First-principles data

[r2SCAN] an extra Zn atom in amorphous WO3, charge +2, mean over cells (remark: a learned potential made the glass): atoms-in-molecules charge of Zn at the migration TS = 1.46 e, saddle-point net spin moment for migration = 0.0 μB, nearest-neighbour distance of Zn at the migration saddle point = 1.88 Å, deformation energy of the glass at the diffusion transition state = 2.23 eV
[r2SCAN] TaB2 (P6/mmm), Zn migration by the interstitial mechanism: Q_B(Zn, TS) from Bader charge analysis = -0.01 e, transition-state zinc magnetic moment = 0 μB, V_rel (saddle point) = 21.9 Å³, shortest Zn-B interatomic distance at the saddle point = 1.90 Å, shortest Zn-Ta interatomic distance at the saddle point = 2.21 Å
[r²SCAN on r²SCAN+rVV10 geometries] hydroxylated (0001) surface of wurtzite ZnO with 5.6 bridging OH groups per nm², surface Zn atom (bonded to H and 3 O; 1.4 Å below the adsorbate-free surface's top heavy atom) beside intact adsorbed trisilylamine, coverage 0.92 per nm² (remark: the slab has an unscreened polarization field; at best metastable, as a reacted form is lower; a bond of the surface opens): ground-state partial charge on Zn from Bader analysis = 1.19 e, Bader atomic charge q(Zn) in the core-hole final state, hole charge counted = 1.75 e